{"compound": "third intermediate in the aqueous cleavage of the B-N bond of B(OH)2-NHBH2 (a cluster model of boron nitride) by H3PO4", "system": "3 further explicit waters, etchant at 1 mol/L, associative path; at this point: adduct", "method": "B3LYP-D4/C-PCM", "length of the B–N bond to the leaving group [angstrom]": 1.703}
{"compound": "gaseous B(NCO)3", "method": "PBE0-D3(BJ)", "B-N bond distance, center to ligand [angstrom]": 1.424, "intrinsic atomic orbital charge on the central B [e]": 0.55, "Q_Bader of the central B [e]": 2.33}